We ran LAK with a full core hole on r2SCAN geometries on an O atom (neighbours Zn at 1.92 Å (which has 4 O), In at 2.07 Å (4 O), In at 2.12 Å (4 O); 1.87 Å from the defect) at an O vacancy (charge +2; the missing O was bonded to 1 In, 1 Ga and 1 Zn; nearest metals Zn at 1.8 Å, In at 2.3 Å, Ga at 2.5 Å, Ga at 3.5 Å and In at 4.0 Å) in a-InGaZnO$_4$ at a low density of 5.24 g/cm³ (1 eV broadening, energy scale calibrated to ZnO's measured peak) (remark: not checked against measurements; a learned potential made the glass; includes a lasting rearrangement of the glass) and found that its O K-edge absorption cross section at the 1st of 3 peaks is 1.16 Mb, its oxygen K-edge photoabsorption cross section at peak 2 of 3 is 0.76 Mb and its peak absorption cross section σ$_{peak}$ at the oxygen K edge (3rd peak out of 3) is 0.46 Mb.